First-principles data

CaCuZnGe2 [I-4m2] was studied in optB88-vdW, where its density of states within about 0.2 eV of the Fermi energy equals 0.203 states/eV per atom.
Within HISS, NiAgPd2In2 [P3m1] (-1% biaxial strain in the (11-20) plane) is found to have a density of states within about 0.2 eV of the Fermi energy of 0.301 states/eV per atom, a strain energy per atom of 1.741 meV per atom and an average in-plane stress (tensile positive) of -2.071 GPa.